{"compound": "Pt2B", "space_group": "P63/mmc", "system": "(10-10) slab, 5.1 Å slab", "method": "DFT-PBE", "workfunction [eV]": 5.6}
{"compound": "MnFe", "space_group": "P4/mmm", "system": "(101) surface, 9.9 Å film", "method": "DFT-PBEsol", "remark": "doubtful", "workfunction [eV]": 5.2}